Calculated properties

formula, symmetry, case, functional, remark, smallest-magnitude principal value of the ¹⁴N hyperfine tensor [MHz], principal component of A(¹⁴N) with the second-largest magnitude [MHz], ¹⁴N hyperfine A-tensor eigenvalue with the largest absolute value [MHz], core-polarization contribution to the ¹⁴N isotropic hyperfine coupling constant [MHz]
wurtzite AlN, P63mc, "Sc on Al's site next to a vacancy of Al, charge -2, spin 1/2, about C1 symmetry, nucleus: N with 4 Al at 1.89 to 1.90 Å, 2.89 Å from the atom with the most spin", HSE06, -, 2.20, 2.20, 8.22, -1.81
c-BN, -, "boron on the nitrogen site (B_{N}), charge +1, spin 1/2, about Cs symmetry, nucleus: N with 4 B at 1.55 to 1.57 Å, 2.54 Å from the atom with the most spin, mean of 2 alike", HSE06, the ground state is unsure, 4.53, 4.60, 12.0, -2.23